DFT results

Within ωB97M(2)//PBE0-D3(BJ), the gas-phase reaction [B(OSiMe3)3]2 → 2 B(OSiMe3)3 (remark: not checked against measurements; the dimer is a loose pair) is found to have a dissociation enthalpy ΔH at 298 K of 27.5 kJ/mol.
Within HSE, wurtzite-structure Zn0.67Mg0.33O with 2.08% cation-site occupancy by hafnium and 2.08% charge-compensating metal-site vacancies (σ = 0, single SQS configuration, Zn30Mg16HfO48) (remark: this method missed its lab check) is found to have a computed band-gap energy (counting any defect levels) of 3.03 eV.
a single Ti atom on free-standing graphene with an O-doped divacancy (4 rim C atoms replaced by O) was studied in r2SCAN+rVV10 (remark: this method missed its lab check), where its penetration transition-state energy vs. free atom equals -1.95 eV, its E_f of the penetration transition state (μ_Ti = bulk Ti) equals 2.93 eV and its ΔE_TS for passing through the sheet (ref. adatom on pristine sheet) equals -0.45 eV.
Within B2GP-PLYP-D3(BJ)//ωB97X-D3(BJ), gaseous CBr3 (name: tribromomethyl radical) is found to have an ionization energy (adiabatic) of 7.74 eV.
The reaction Hf-O + H2O → Hf-OH + H-O of one molecule with one Hf-O bond in amorphous HfAl2O5 (at one 2.07 Å bond picked for a low transition state, with the attacked Hf bonded to 7 O, and the leaving O to 2 Al and 1 Hf at angles of 103° and 104° to the bond) was studied in r2SCAN+rVV10 (remark: a learned potential made the glass; other bonds change too; includes a lasting rearrangement of the glass), where its ZPVE contribution to the reactant-complex energy (w.r.t. the infinitely separated molecule and glass) equals 0.12 eV.
Within HSE, Ru on Ga's site in zinc-blende GaAs (space group F-43m) (net spin 1 μB at charge 0 and 2 μB at charge -1) (remark: the spin is unsure; such energies were too low in their lab check) is found to have a vertical emission energy for radiative electron capture at charge state 0 of 0.12 eV, a vertical defect-to-conduction-band transition energy, initial charge -1 of 0.46 eV, a vertical optical emission energy, defect to valence band, charge -1 before capture of 0.89 eV and a vertical photoionisation energy for hole release from charge state 0 of 1.23 eV.
Within DD-r2SCAN, the point defect Pt_Ga in wurtzite GaN (most stable geometry for each charge state) (remark: not checked against measurements) is found to have a relaxation volume for q = -1, E_F at the VBM of 6.7 Å3, a relaxation volume in charge state -1 with the Fermi level at the conduction band minimum of 0.6 Å3, a linear strain dependence of the formation energy under in-plane biaxial tension on (001), defect charge -1, Fermi level pinned at the valence band edge of -21 meV/% and a strain derivative of the defect formation energy under uniaxial tension along [100], charge state -1, Fermi level at the VBM of -7 meV/%.
Within LC-ωPBE-D3(BJ)/SMD//B3LYP-D4, the reaction SiH(SiH3)F-SiH3 + OH⁻ (Si-Si cleavage, aqueous, Si cluster model) (associative attack at 1 molar etchant, with 3 more water molecules included explicitly) (remark: this method missed its lab check; in ωB97M-V/SMD it lies below a neighboring minimum, so is no barrier from that side) is found to have a Gibbs activation energy ΔG‡ of TS1 measured from the separate reactants (2 H transfers with formation of the Si-O bond, 25 °C) of 32.8 kJ/mol and a G_rel of the 3rd TS (H transfer, T = 25 °C, zero at separated reactants) of 8.4 kJ/mol.
oxygen vacancy (V_O) in amorphous indium gallium zinc oxide with In:Ga:Zn = 3:1:1 (mean of the values at the individual sites) was studied in DD-PBE0 (remark: a learned potential made the glass; not checked against measurements; only 15 of 32 sites gave a value; in r2SCAN it would probably ionise first at most sites; a larger cell would probably lower r2SCAN's barrier at most sites), where its lowest single-step vacancy migration energy, charge state 0 equals 1.75 eV.
Within r2SCAN+rVV10, TaF5 on O-precovered Ir(111) (quarter monolayer, fcc hollows, 2×2 periodicity) (non-dissociative adsorption, θ = 0.98 nm⁻²) (remark: a bond of the surface opens) is found to have a sum of the net atomic Bader charges over the adsorbate of -0.16 e and a change in work function on adsorption (ΔΦ) of 0.99 eV.
Within a collision-limit estimate on CCSD(T)//PBE0-D3(BJ), the gas-phase reaction La(NH2)3 → La(NH2)2 + NH2 (remark: not checked against measurements) is found to have a log₁₀ of the upper-bound high-pressure-limit rate coefficient in s⁻¹ at 200 °C of -23.9, a log₁₀ of the upper-bound high-pressure-limit rate coefficient in s⁻¹ at 300 °C of -16.5 and a log₁₀ of the upper-bound high-pressure-limit rate coefficient in s⁻¹ at 400 °C of -11.4.
Within HSE06 (partly with r2SCAN force constants) + T-matrix and Boltzmann transport, Cr on C's site in 4H-SiC (space group P63mc) (4H polytype, quasi-cubic (k) C site, charge +1, 3 unpaired electrons, Cr relaxed off the site, like an interstitial beside a vacancy, no free-carrier scattering, 1e20 defects/cm³) (remark: the same calculation in r2SCAN missed its lab check on dopants that give free carriers; the defect's scattering is probably a little low; leaves out scattering by the defect's spin or reorientation; from a small supercell, whose images affect the defect strongly) is found to have an in-plane (⊥ c) lattice thermal conductivity at 300 K of 162 W/m-K and a lattice contribution to the thermal conductivity in the c direction at 300 K of 152 W/m-K.